FeCo8 (I4/mmm), -2% uniaxial strain along [110] by EAM (force field) → cell volume per atom 11 A^3/atom
lead cadmium sulfide PbCd<sub>3</sub>S<sub>4</sub> (Cc) by r2SCAN → cell volume per atom 26 A^3/atom
La<sub>2</sub>Pt<sub>2</sub>In intermetallic (P4/mbm) by r2SCAN → cell volume per atom 25 A^3/atom
Cl2 F12 K1 Rb1 (R-3), +2% biaxial strain in the (11-20) plane by PBEsol → cell volume per atom 15 A^3/atom
magnesium cadmium telluride MgCd<sub>2</sub>Te<sub>3</sub> (Cm), Cm order by PET-OMat-S (machine-learned potential) → cell volume per atom 36 A^3/atom
WNi7 (P-6m2), -1.5% uniaxial strain along [1-100] by PBEsol → cell volume per atom 11 A^3/atom
Cu2 In5 P4 S4 Sc1 (I-42m) by HSE06 → cell volume per atom 24 A^3/atom
Al8 Ir1 Ni2 Rh4 Ru1 (Imm2) by PET-OMat-S (machine-learned potential) → cell volume per atom 13 A^3/atom